Computed values

We ran HSE06 on a Nb-for-Si substitution (Nb_Si) in low quartz (silica) (charge 0, spin 1/2, about C2 symmetry, nucleus: Nb with 4 O at 1.89 to 1.90 Å, part of the defect and with the most spin) (remark: transition-metal guests' couplings missed their lab check; much of the isotropic part may be the PAW potential's error; the PAW potential put a test molecule's isotropic part far off; the orbital term is left out, and may be large) and found that its isotropic ⁹³Nb hyperfine coupling a is 241 MHz.
We ran DD-PBE0 on HSE06 geometries on an interstitial Nb atom (Nb_i) in silicon (Si) (charge +1, spin 1, about C3v symmetry, nucleus: Nb with 10 Si at 2.44 to 2.81 Å, part of the defect and with the most spin) (remark: transition-metal guests' couplings missed their lab check; sensitive to the k-mesh; much of the isotropic part may be the PAW potential's error; the PAW potential put a test molecule's isotropic part far off; the orbital term is left out, and may be large) and found that its isotropic ⁹³Nb hyperfine coupling a is -44.4 MHz.
When a Nb-for-Hf substitution (Nb_Hf) in monoclinic hafnium oxide [P21/c] (charge -1, spin 1, about C1 symmetry, nucleus: Nb with 7 O at 2.11 to 2.28 Å, part of the defect and with the most spin) is calculated with r2SCAN on HSE06 geometries (remark: transition-metal guests' couplings missed their lab check; much of the isotropic part may be the PAW potential's error; the PAW potential put a test molecule's isotropic part far off; the orbital term is left out, and may be large; in a test radical the isotropic part was over 25% off the all-electron value), the isotropic ⁹³Nb hyperfine coupling a is -248 MHz.